HSE predicts that Ni on Ti's site in anatase TiO2 [I41/amd] (charge -1, spin 1/2, about D2d symmetry, nucleus: Ni with 6 O at 1.85 to 1.99 Å, part of the defect and with the most spin) (remark: not checked against measurements) has an eQV_zz/h for ⁶¹Ni of 35.6 MHz and a quadrupolar asymmetry parameter η$_{Q}$ of 0.00.